DFT results

clean (111) facet of Rh, reaction [C6H5N]H* + Hf(NMe2)4 → [C6H5N]Hf(NMe2)3* + HNMe2 (Hf(NMe2)4 = tetrakis(dimethylamido)hafnium) at a full inhibitor layer of aniline (bound by aniline → C6H6N* + ½ H2; 3.0 per nm²), 0.99 nm² cell, gas at 10 Pa by transition-state theory on optB88-vdW//r2SCAN+rVV10 (remark: not checked against measurements; its electronic state is in doubt; r2SCAN+rVV10's magnetism here may be an artefact; with estimated vibrations) => log10(net TOF / s⁻¹) at 150 °C, without competing reactions 1.7, log10(net TOF / s⁻¹) at 250 °C, without competing reactions 0.2, log10(net TOF / s⁻¹) at 350 °C, without competing reactions -0.9